DFT results

BaMg₃Ni [#221]
functional: DFT (r2SCAN)
magnetisation: 0.033 T
spin polarisation at Fermi level: 53 %

Y₃CrC₃ [#63]
functional: DFT (r2SCAN)
magnetisation: 0.060 T
spin polarisation at Fermi level: 22 %

EuPtCd [#62]
functional: DFT (r2SCAN)
magnetisation: 1.18 T
spin polarisation at Fermi level: 44 %

Y₃Sc₃NiTe₂ [#189]
functional: DFT (r2SCAN)
magnetisation: 0.066 T
spin polarisation at Fermi level: -13 %